Computed values

Fe [Im-3m, #229], (110) cleavage with Ge replacing Fe atoms at the fracture plane, Ge areal density 4.55 nm⁻², i.e. 1 per 4 in-plane primitive cells, uncharged cell, interlayer spacing 1.97 Å at the cut | r2SCAN on rescaled PBEsol geometries (remark: the same calculation in PBEsol missed its lab check) | change in relaxed work of separation per Ge atom (bulk-to-surface segregation energy, negative if embrittling) -0.98 eV | relative change in relaxed cleavage energy compared with the pristine crystal -13.3 %
Si [Fd-3m, #227], (111) cleavage with Ge replacing Si atoms at the fracture plane, Ge areal density 1.95 nm⁻², i.e. 1 per 4 in-plane primitive cells, uncharged cell, interlayer spacing 2.36 Å at the cut | PBEsol on rescaled r2SCAN geometries (remark: not checked against measurements; may depend on the slab's thickness; less certain, as the guest may lift the face's reconstruction) | change in relaxed work of separation per Ge atom (bulk-to-surface segregation energy, negative if embrittling) -0.24 eV | relative change in relaxed cleavage energy compared with the pristine crystal -2.7 % | relaxed cleavage energy (sum over both faces) 2.76 J/m2
Rh [Fm-3m, #225], (111) cleavage with Ge replacing Rh atoms at the fracture plane, Ge areal density 4.0 nm⁻², i.e. 1 per 4 in-plane primitive cells, uncharged cell, interlayer spacing 2.19 Å at the cut | RPBE on rescaled r2SCAN geometries (remark: the same calculation in r2SCAN missed its lab check) | change in relaxed work of separation per Ge atom (bulk-to-surface segregation energy, negative if embrittling) -0.74 eV | relative change in relaxed cleavage energy compared with the pristine crystal -12.6 %